Sb at the Σ11 (332)[1-10] symmetric tilt grain boundary in bcc Mo, one solute atom per 0.93 nm² / DFT-r2SCAN (remark: not checked against measurements) / solute segregation energy at the fracture surface, lowest-energy site of both surfaces, relative to a substitutional site in bulk Mo (negative means attraction to the surface): -3.35 eV
titanium nitride (#225), vacancy-assisted Ca migration, on Ti's site, paired with a vacancy of Ti / RPBE on r²SCAN geometries (remark: not checked against measurements; activation energies built on it missed their lab check) / migration barrier in all three dimensions: 3.35 eV / E_saddle,max (solute hops) − E_min (solute–vacancy pair): 2.89 eV
AlN(0001) with 75% of the top-layer Al atoms terminated by OH and 25% by H2O, etch step *Al + *OH + HI(g) → *Al-I + H2O(g) (HI turning OH into H2O), 1.00 nm² cell / r²SCAN+rVV10 (remark: not checked against measurements; other bonds change too; the polar slab has an unscreened field; the surface is metastable, as it has a lower form) / relative energy of the separated products (separated reactants = 0): -0.06 eV
WO3 glass, reaction W-O + H2 → W-H + H-O of one molecule with one W-O bond, at one 1.69 Å bond picked as typical, with the attacked W bonded to 5 O, and the leaving O to 1 W / PBE0-D3(BJ) on r²SCAN+rVV10 geometries (remark: the same calculation in r2SCAN+rVV10 missed its lab check on reaction energies; a learned potential made the glass; its cells are open ones, with large voids; the search is unsure in glasses with a metal; reducing the cations instead may be far more favourable; the attacked bond doesn't fully break) / reaction energy relative to the gas-phase molecule and the pristine glass (negative = exothermic): 0.95 eV
[In(OH)3-OSi(OH)3]⁻ + HF2⁻ reaction (In–O bond cleavage, aqueous, cluster model of In silicate), 3 further explicit waters, etchant at 1 mol/L, an alternative to the lowest path found, a path on which the metal first binds the new group / r²SCAN-D4/SMD//B3LYP-D4 (remark: this method missed its lab check; continuum solvation is poor at so high a charge; the metal has fewer neighbors than in many solids, so may react far more easily than its film; the metal may hold too few waters; ωB97M-V's barriers on metals are below measured ones; forms with a further bridge, which can be much lower, were left out) / free energy of activation ΔG_act (25 °C, max. rise from reactants or any prior minimum): 22.9 kJ mol⁻¹
polar Pca2₁ ZrO2 containing Mg on 6.25% of cation sites together with compensating O-site vacancies on 3.12% of O sites, clamped to the polar phase's (001) plane at 0% biaxial strain, in its own lowest orientation, one quasi-random Zr30Mg2O62 cell / r²SCAN+rVV10 (remark: the best-oriented polar phase is strongly distorted) / mean Mg charge state from Bader partitioning, positive for electron loss: 1.76 e / mean Zr charge state from Bader partitioning, positive for electron loss: 2.68 e / mean O charge state from Bader partitioning, positive for electron loss: -1.36 e
clean rutile TiO2(110), ordered monolayer of the alcohol C18H38O (R-OH → RO* + H*, R = octadecyl, H* on a surface anion), 2.61 molecules per nm², 1 per cell / rev-vdW-DF2 (remark: sensitive to the slab's thickness) / gauche defect count of the molecular tails: 0 per cell / avg. no. of bonds to substrate: 1 per molecule / O–Ti adsorption bond length (O of the molecule, Ti of the surface): 1.83 Å
2H-molybdenum disulfide (#194), Vac_Mo–P_S pair, 2H polytype, at the measured lattice, charge -3, C1 but nearly Cs symmetry, local vibrational mode: the 2nd highest of 2, in a phonon gap / DFT-r2SCAN (remark: the structure may be metastable in r2SCAN) / fraction of the mode's kinetic energy localized on the defect's P atom: 0.50 / mode kinetic energy fraction on S at 2.08 Å from the defect's P: 0.21 / fraction of the mode's kinetic energy on a Mo atom 2.46 Å from the defect's P atom: 0.02 / inclination to the c axis of the motion of the phosphorus atom in the defect: 90 deg
3C-silicon carbide (#216), Ni_Si center, 3C polytype, charge -1, spin 3/2, about Td symmetry, nucleus: Ni with 4 C at 1.98 Å, part of the defect and with the most spin / DFT-HSE06 (remark: not checked against measurements) / C_Q(⁶¹Ni): 0.00 MHz
diffusion of the pair of substitutional Mg and a vacancy on Cu sites along the (211) twin boundary in θ-CuAl2 / DFT-PBEsol (remark: not checked against measurements; the defect's lowest form includes an antisite, and might come apart; a path might leave an antisite behind; a lower path may exist) / E_m along [01-1]: 1.85 eV / in-plane diffusion barrier normal to [01-1]: 1.85 eV / minimum migration barrier over directions, relative to the bulk value: 0.85 eV / migration barrier in the easiest direction minus the bulk's, plus the segregation energy: -0.07 eV
Ti on a Co site at the Σ5 (310)[001] symmetric tilt grain boundary of CaF2-type CoSi2, one solute atom per 0.89 nm² / DFT-r2SCAN (remark: not checked against measurements; a lower, rearranged form isn't counted; the solute relaxes over 1 Å off that site) / segregation energy from its most stable form, off the lattice sites beside an empty Co site, in bulk CoSi2 (negative if bound) (most stable site): -1.92 eV
Ru2Al3 (I4/mmm), Nb migration by the vacancy mechanism, starting from Nb on Ru's site and a vacancy of Ru, whose lowest pair has Nb moved to Al's site / PBEsol on r²SCAN geometries (remark: the same calculation in r2SCAN missed its lab check; an upper bound) / extrinsic diffusion activation energy (fixed vacancy concentration): 2.99 eV
amorphous In-Ga-O with In:Ga = 1:5, O atom (neighbours Ga at 1.85 Å (which has 4 O), Ga at 1.93 Å (5 O), Ga at 1.96 Å (5 O)), defect-free, quenched sample 1, 1 eV broadening, energy scale calibrated to ZnO's measured peak / r²SCAN with a full core hole (remark: such values missed their lab check; a learned potential made the glass) / O K-edge onset energy (σ = 0.25 Mb): 532.66 eV / spectral centroid E_c of the oxygen K-edge absorption in the range 528 to 548 eV: 539.12 eV / 1st peak energy in O K-XANES (of 3 peaks): 534.2 eV / E_peak (O K-edge XAS, 2nd of 3 peaks): 541.6 eV / photon energy at the 3rd of 3 O K-edge absorption maxima: 544.4 eV
amorphous In-Ga-O with In:Ga = 2:1, Ga atom (bonded to 4 O at 1.76 to 1.95 Å), defect-free, quenched sample 7 / HSE06 on r²SCAN geometries (remark: such values missed their lab check; a learned potential made the glass) / ⁷¹Ga C_Q: -28.0 MHz
indium phosphide (#216), periodically ordered alloy containing 1 N_P per 8 P lattice sites, neutral In8P7N cell of symmetry F-43m, in tension along [111], other stresses relaxed / DFT-r2SCAN / E_strain at tensile strain ε = 1%: 0.9 meV/atom / E_strain at tensile strain ε = 2.5%: 5.4 meV/atom / E_strain at tensile strain ε = 5%: 21.4 meV/atom / E_strain at tensile strain ε = 7.5%: 47.0 meV/atom / E_strain at tensile strain ε = 8.8%: 62.9 meV/atom / E_strain at tensile strain ε = 10%: 80.5 meV/atom
amorphous In-Zn oxide (In:Zn = 1:2), O atom (bonded to 1 In and 2 Zn; 3.01 Å from the defect) at an O vacancy (charge 0; the missing O was bonded to 2 In and 2 Zn; nearest metals In at 1.7 Å, Zn at 2.1 Å, Zn at 2.4 Å, In at 2.6 Å and Zn at 3.2 Å) / LAK on r²SCAN geometries (remark: such values missed their lab check; a learned potential made the glass; it may ionize in a larger cell) / NQCC C_Q for ¹⁷O: 4.49 MHz
P-4m2 Si3Ge with 2.5×10²⁰ N atoms/cm³ occupying 0.694% of the Si positions, ordered alloy, periodic array of neutral dopants, site beside 4 Si, at the undoped r2SCAN lattice, site symmetry m, no spin-orbit coupling / LAK on r²SCAN geometries (remark: not checked against measurements; one dopant per cell can't show mixed charge states) / ratio of free-carrier concentration in the host bands to dopant concentration: 0.00
a-SiOCN (11 at.% H, Si40O40N18C10H14 supercell), one He atom, at one cell's bottleneck, in a ring of 8 Si, 2 C, 1 N and 5 O atoms, centred 2.14 Å from the nearest atom of the undisturbed glass, closest contact He to H 2.19 Å, at the transition state / r²SCAN+rVV10 (remark: the glass is a bond-switching model) / harmonic wavenumber ν̃ of the highest-frequency guest mode in a rigid glass matrix: 460 cm^-1 / ω_harm of the guest (2nd highest mode, fixed host): 140 cm^-1
La2Si2O7 glass, reaction Si-O + H2S → Si-SH + H-O of one molecule with one Si-O bond, at one typical bond / r²SCAN on r²SCAN+rVV10 geometries (remark: barely checked against measurements; a learned potential made the glass; probably about 0.2 eV too low, to judge by coupled cluster on molecules; the search is unsure in glasses with a metal; many such bonds gave no path; a higher saddle may lie on the way) / relative TS energy ΔE_TS (w.r.t. the gas-phase reactant and guest-free glass): 2.84 eV
ordered Hf0.5Zr0.5O2 (#7), N_O–Al_Zr pair, polar orthorhombic phase, Hf and Zr in alternate (001) planes, charge +3, spin 1/2, on the O site with 1 Hf and 2 Zr at a mean 2.11 Å, about C1 symmetry, nucleus: O with 1 N at 1.35 Å and 2 Hf at 2.22 to 2.30 Å, 1.35 Å from the atom with the most spin / DFT-HSE06 / ¹⁷O Fermi contact term: -12.6 MHz / anisotropic part b of the ¹⁷O hyperfine interaction (A∥ = a_iso + 2b): -22.4 MHz / ¹⁷O quadrupole coupling constant: -13.2 MHz / quadrupolar asymmetry parameter η_Q: 0.54 / Voronoi spin population of the atom: 0.119 electrons / site-projected net spin of s character (PAW sphere): 0.002 electrons
Sc in place of one Si atom 2.5 Å below the Si-terminated tetragonal WSi2(112) surface / RPBE on rescaled rev-vdW-DF2 geometries (remark: the same calculation in rev-vdW-DF2 missed its lab check on pure metals) / E_f(Sc_Si) with respect to solid Sc and Si: 0.92 eV / energy change on moving the impurity to this site from an equivalent site 4.4 Å below the surface: -0.21 eV
single niobium adatom on a bare ZrN(100) surface / transition-state theory on r²SCAN+rVV10 (remark: this method missed its lab check on barriers; the program warned about an electronic state) / Γ_hop per path in the easiest direction at 25 °C: 2.7e-09 s⁻¹ / Γ_hop per path in the easiest direction at 100 °C: 4.9e-05 s⁻¹ / Γ_hop per path in the easiest direction at 250 °C: 3.4 s⁻¹ / Γ_hop per path in the easiest direction at 400 °C: 1700 s⁻¹
α-quartz SiO2(10-10) with 7.6 vicinal silanols per nm², band of the rock of CH3 bonded to Si (the highest in wavenumber of 3 such; 3 modes per cell) at the reacting site after the step O-H* + SiMe3(NMe2) → O-SiMe3* + HNMe2, 1.3 nm² cell / DFT-PBEsol (remark: not checked against measurements; the product may have lower forms; rough, from few k-points) / IR intensity per cell summed over both in-plane directions: 370 km/mol
(2×2)-O/Ru(0001), 0.25 ML in hcp hollow sites, band of the symmetric Ti-O stretch of O bonded to three Ru and Ti (mixed with the Ru-O stretch of O bonded to three Ru and Ti; one mode per cell) at the reacting site after the step TiCl4 → TiCl3* + Cl*, 1.0 nm² cell / r²SCAN+rVV10 (remark: such values missed their lab check in r2SCAN+rVV10; the product may have lower forms) / ω_harm: 617 cm^-1
reaction of the F⁻ anion with the silicon nitride model compound Si(NH2)2(OH)-NHSiH3 to break the Si–N bond under aqueous conditions, 2 further explicit waters, etchant at 1 mol/L, an alternative to the lowest path found, associative path / ωB97M-V/C-PCM//B3LYP-D4 (remark: this method missed its lab check; ωB97M-V's Si-N barriers are far below those from measured etch rates) / free energy of activation ΔG_act (25 °C, max. rise from reactants or any prior minimum): 67.6 kJ mol⁻¹
the intermediate in the aqueous oxidation of the Si-Si bond of SiF3-Si(SiH3)2GeH3 (a cluster model of SiGe) by HO2⁻, 3 further explicit waters, etchant at 1 mol/L, multistep oxidation; at this point: adduct / B3LYP-D4/C-PCM / Si–Si distance to the leaving group: 2.366 Å / d(Si–O) of the new bond: 1.767 Å / ∠(new ligand–central atom–leaving group): 85 deg
hexagonal 2H-WS2 (P63/mmc) with W sites 3.12% occupied by V (5.7×10²⁰ dopants/cm³), bulk layered crystal, periodic array of neutral dopants, at the undoped r2SCAN+rVV10 lattice, no spin-orbit coupling / TASK on r²SCAN+rVV10 geometries (remark: not checked against measurements) / energy of the conduction valley at 0.25 of the way from K to H relative to the band edge in the undoped host: 0.022 eV / change on doping of the conduction-band valley energy at 0.25 from K to H relative to E_C: -0.025 eV
amorphous mixed oxide of indium, gallium and zinc in the atomic proportions 1:4:1, In atom (with a share of the trapped electrons; neighbours O at 2.09, 2.14, 2.31 and 2.47 Å; nearest metal Ga at 2.91 Å; 2.96 Å from the defect) at interstitial H (charge -1; as a hydroxyl; nearest metals Ga at 2.4 Å, In at 2.4 Å, Ga at 2.5 Å, Zn at 2.6 Å and Ga at 2.7 Å) / DFT-r2SCAN (remark: such values missed their lab check, which had only other elements; a learned potential made the glass; metals trap two of the electrons, and in HSE06 such forms are almost never as stable as charge +1) / ¹¹⁵In nuclear quadrupole coupling constant (C_Q): 229 MHz / η_Q: 0.37
hydroxylated monoclinic ZrO2(-111) with 4.5×10¹⁴ cm⁻² bridging OH groups, reaction O-H* + Ta(NtBu)(NEt2)3 → O-Ta(NtBu)(NEt2)2* + HNEt2 (first ligand exchange), 1.33 nm² cell / RPBE//r²SCAN+rVV10 (remark: not checked against measurements) / ΔE_ads before reaction (negative if bound): 2.04 eV / reaction energy after desorption of the gaseous product, relative to the separated reactants: -0.08 eV / best-site reaction energy including product desorption, from separated reactants to separated products (best of the sites found): -0.11 eV / reaction energy to the adsorbed product state, referenced to the separated reactants, before desorption: 1.06 eV / desorption energy of the gas-phase product: -1.14 eV
reaction AlHI* → AlI* + H* on Al-terminated D023-ZrAl3(110) / rev-vdW-DF2 (remark: this method puts whole depositions too far uphill) / reaction energy for separately adsorbed reactants and products: 0.08 eV
titanium disilicide (#70), self-supporting film (orientation (111), thickness 1.24 nm), with a the shortest axis and c the longest, 20 atomic layers, both faces Si-terminated and cut 0.28 Å above the next Si layer, with 4.4 N atoms/nm² adsorbed in an ordered layer on the top face, 300 K, current along [10-1] / PBEsol on rescaled r²SCAN geometries (remark: not checked against measurements) / G_ball/W (ΔE_F = -0.2 eV): 6.10 G₀/nm / G_ball/W (ΔE_F = -0.1 eV): 6.20 G₀/nm / G_ball/W (ΔE_F = +0.1 eV): 5.04 G₀/nm / G_ball/W (ΔE_F = +0.2 eV): 4.56 G₀/nm
gaseous LaCl3(PMe3), name: trichloro(trimethylphosphine)lanthanum / ωB97M-V//ωB97X-D3(BJ) / ΔE_relax (cation, neutral geometry → cation geometry): -1.43 eV / energy change of the anion on relaxation from the neutral geometry: -0.53 eV